interstitial Ba in amorphous La<sub>2</sub>O<sub>3</sub>, for q = +2, averaged over cells with only the lowest-energy site of each counted by r²SCAN (remark: this method missed its lab check; a learned potential made the glass) => d<sub>min</sub>(Ba–X), X = any neighbouring atom 2.51 angstrom